SnSi5Ge5C (space group Pm), neutral Cu interstitial, 24-atom cell, from the pure elements; DFT-PBE (remark: doubtful: it includes the strain energy of another functional's geometry); formation energy E_f: 0.46 eV
As7Ga3In4 (space group P1), neutral Ga_As defect (next to 1 Ga and 3 In), 28-atom cell, from the pure elements; DFT-PBEsol; formation energy E_f: 1.85 eV